DFT results

[DFT-HSE06] ferroelectric orthorhombic HfO2, La_Hf-C_O, charge 0, spin 1/2, on the O site with 4 Hf at a mean 2.18 Å, about C1 symmetry, nucleus: Hf with 7 O at 1.99 to 2.61 Å and 1 C at 2.14 Å, 2.14 Å from the atom with the most spin (remark: the electron may be partly the host's own): local spin population from Voronoi analysis = 0.001 electrons, integrated d spin density inside the atomic PAW sphere = -0.001 electrons
[DFT-HSE06] zinc-blende SiC, point defect Cr_Si, 3C polytype, charge 0, spin 1, about Td symmetry, nucleus: Si with 4 C at 1.89 Å, 4.36 Å from the atom with the most spin, mean of 6 alike: local spin population from Voronoi analysis = 0.000 electrons